First-principles data

α-quartz SiO2(0001) with 9.7 geminal silanols per nm², etch step (*O)2Si(OH)2 + HCl(g) → (*O)SiCl(OH)2 + *OH (HCl breaking the Si-O back bond), 1.44 nm² cell
functional: rev-vdW-DF2//r2SCAN+rVV10
remark: not checked against measurements
adsorption energy before reaction (negative if bound): -0.22 eV
reaction energy (from the separated reactants to the product): 1.05 eV
reaction energy (from the separated reactants to the product, at the best site found): 0.42 eV

cubic rocksalt (B1) AlN with 25% scandium substitution on the cation sublattice, fully relaxed Al$_{36}$Sc$_{12}$N$_{48}$ supercell, one special quasi-random structure
functional: r2SCAN+rVV10
lattice constant a: 4.170 Å

pristine Ru(0001), reaction Hf(NMe2)4 → Hf(NMe2)3* + NMe2* (Hf(NMe2)4 = tetrakis(dimethylamido)hafnium) at a full inhibitor layer of 1,2,4-triazole (bound by triazole → C2H3N3*; 3.8 per nm²), surface cell area 1.57 nm²
functional: rev-vdW-DF2//r2SCAN+rVV10
remark: not checked against measurements; the inhibitors move aside, over an unknown barrier
reaction energy (from the separated reactants to the adsorbed products): 0.41 eV

Al(C$_{2}$H$_{5}$) + H → Al + C$_{2}$H$_{6}$ (all species adsorbed on Al-terminated RuAl(100))
functional: r2SCAN+rVV10//rev-vdW-DF2
remark: this method puts whole depositions too far uphill
reaction energy (each species adsorbed separately): -0.34 eV

a free-standing (110) film of 6 cation layers cut from polar orthorhombic (Pca21) Hf0.5Zr0.5O2, polar axis c, Hf and Zr in alternate planes, bare
functional: r2SCAN+rVV10
remark: not checked against measurements
mean cation Bader charge in cation layer 1 (counted from the surface, mean of both faces): 2.59 e
mean cation Bader charge in cation layer 2 (counted from the surface, mean of both faces): 2.65 e
mean cation Bader charge in cation layer 3 (counted from the surface, mean of both faces): 2.67 e

pristine Cu(111), reaction HfCp(NMe2)3 → C11H22HfN3* + H* (by C-H scission; HfCp(NMe2)3 = (cyclopentadienyl)tris(dimethylamido)hafnium) at a full inhibitor layer of ethanol (bound by EtOH → C2H5O* + ½ H2; 4.7 per nm²), less one molecule per cell,, at a gas pressure of 10 Pa, in a 1.48 nm² simulation cell
functional: transition-state theory on optB88-vdW//r2SCAN+rVV10
remark: not checked against measurements; assumes that the H is carried off; the inhibitors move aside, over an unknown barrier; with estimated vibrations
log10 of the net rate per site in s⁻¹, ignoring competing reactions (150 °C): -5.4
log10 of the net rate per site in s⁻¹, ignoring competing reactions (250 °C): -4.9
log10 of the net rate per site in s⁻¹, ignoring competing reactions (350 °C): -4.5

isolated neutral Zr–Hg atom pair, state: lowest found, energy reference: free atoms
functional: scalar-relativistic CCSD(T)
remark: not checked against measurements
interaction energy (2.6 Å apart): 0.330 eV
interaction energy (2.8 Å apart): 0.048 eV

MnP-type NiSi with Mg substituted on Si sites at the (110) twin boundary, one impurity atom per 0.68 nm²
functional: RPBE
remark: not checked against measurements; the fracture surfaces are metastable
Rice-Wang change in the work of separation per solute atom (negative if embrittling) (solute left where the cleavage finds it): -0.27 eV